potassium lutetium iron oxide (KLu$_{2}$FeO$_{6}$) (space group R$\bar{3}$, #148) / r2SCAN / E$_{f}$: -2.52 eV/atom
C1 O1 Zr2 (space group R3m, #160) / r2SCAN (remark: doubtful: two programs disagree under PBEsol) / E$_{f}$: -1.95 eV/atom